DFT results

| formula | space group | functional | result |
|---|---|---|---|
| aluminum orthotantalate (AlTaO4) | No. 65 | the study of doping limits (r²SCAN, against HSE06's band edges) | n-type dopability limit below the conduction-band minimum (CBM) -0.32 eV; p-type doping limit above the VBM 1.72 eV; doping limit (lesser of n-type and p-type) -0.32 eV |
| defect chalcopyrite cadmium indium telluride | - | the study of doping limits (r²SCAN, against HSE06's band edges) | n-type dopability limit below the conduction-band minimum (CBM) 0.134 eV; p-type doping limit above the VBM 0.55 eV |
| Li3NdTe3 | No. 148 | the study of doping limits (r²SCAN+rVV10, against HSE06's band edges) | n-type dopability limit below the conduction-band minimum (CBM) 0.12 eV; p-type doping limit above the VBM 1.08 eV; doping limit (lesser of n-type and p-type) 0.12 eV |
| SrGeSe2 | No. 26 | the study of doping limits (r²SCAN+rVV10, against HSE06's band edges) | n-type dopability limit below the conduction-band minimum (CBM) -0.16 eV; p-type doping limit above the VBM -0.10 eV |
| CuPt-ordered Ga0.5Al0.5As | - | the study of doping limits (r²SCAN, against HSE06's band edges) | n-type dopability limit below the conduction-band minimum (CBM) -0.35 eV; p-type doping limit above the VBM -0.52 eV |
| LiGe3AsTe5 | No. 160 | the study of doping limits (r²SCAN+rVV10, against HSE06's band edges) | n-type dopability limit below the conduction-band minimum (CBM) 1.07 eV; p-type doping limit above the VBM 0.22 eV |
| orthorhombic Sr2ScGaO5 | - | the study of doping limits (r²SCAN, against HSE06's band edges) | n-type dopability limit below the conduction-band minimum (CBM) 0.71 eV; p-type doping limit above the VBM 0.59 eV |
| Ga2AlTe3 | No. 12 | the study of doping limits (r²SCAN+rVV10, against HSE06's band edges) | n-type dopability limit below the conduction-band minimum (CBM) 0.161 eV; p-type doping limit above the VBM -0.36 eV |
| pyrite-type CdS2 | No. 205 | the study of doping limits (r²SCAN+rVV10, against HSE06's band edges) | n-type dopability limit below the conduction-band minimum (CBM) 1.19 eV; p-type doping limit above the VBM -0.82 eV; doping limit (lesser of n-type and p-type) -0.82 eV |
| LiSrP | P63/mmc | the study of doping limits (r²SCAN, against HSE06's band edges) | n-type dopability limit below the conduction-band minimum (CBM) 0.04 eV; p-type doping limit above the VBM -0.43 eV; doping limit (lesser of n-type and p-type) -0.43 eV |
| CdZn2Se3 | No. 9 | the study of doping limits (r²SCAN, against HSE06's band edges) | n-type dopability limit below the conduction-band minimum (CBM) -0.44 eV; p-type doping limit above the VBM -0.33 eV; doping limit (lesser of n-type and p-type) -0.44 eV |
| HoInGe2O7 | No. 5 | the study of doping limits (r²SCAN, against HSE06's band edges) | n-type dopability limit below the conduction-band minimum (CBM) 0.12 eV; p-type doping limit above the VBM 1.56 eV |